DFT results

previously adsorbate-free (110) face of rutile-structure TiO2 in which 2 bromine atoms take the place of each of 3.5 oxygen atoms per nm², cell area 1.15 nm² by r2SCAN+rVV10 (remark: from a provisional projection; sensitive to the slab's thickness) → average Br–Ti ICOHP of added Br bonded to 2 Ti -2.68 eV, ⟨ICOBI⟩(Br–Ti), added Br, CN_Ti = 2 0.53